DFT results

According to LAK on r2SCAN geometries, an O atom (bonded to 2 Ga and 1 Zn; 3.21 Å from the defect) at an O vacancy (charge 0; the missing O was bonded to 3 Ga; nearest metals Ga at 1.5 Å, Ga at 1.6 Å, Ga at 2.8 Å, Ga at 3.1 Å and Ga at 3.7 Å) in gallium zinc oxide (amorphous, 5 Ga per 1 Zn) (remark: such values missed their lab check; a learned potential made the glass; the sign means little, as η is near 1) has a ¹⁷O QCC (C_Q) of 4.90 MHz.
At the PBE0-D3(BJ) level, the gas-phase reaction SiF3(NMe2) → SiHF3 + MeN=CH2 (remark: not checked against measurements) shows a ΔS‡ (298 K, 1 bar), one step of 7 J/(mol K).
According to transition-state theory on r2SCAN+rVV10, a lone Cu adatom on 1.5% biaxially compressed Ag(111) (remark: not checked against measurements; only a scale, as the barrier is under 3 kT) has a per-path rate constant for hopping in the lowest-barrier direction at 25 °C of 1.1e+11 s⁻¹, a per-path rate constant for hopping in the lowest-barrier direction at 100 °C of 1.9e+11 s⁻¹, a per-path rate constant for hopping in the lowest-barrier direction at 250 °C of 3.8e+11 s⁻¹ and a per-path rate constant for hopping in the lowest-barrier direction at 400 °C of 5.5e+11 s⁻¹.
At the RPBE on r2SCAN geometries level, amorphous TaB2 with one Ta atom replaced by Sn (mean over sites) (remark: not checked against measurements; a learned potential made the glass) shows a substitutional energy with respect to bulk tin and bulk tantalum of 4.46 eV.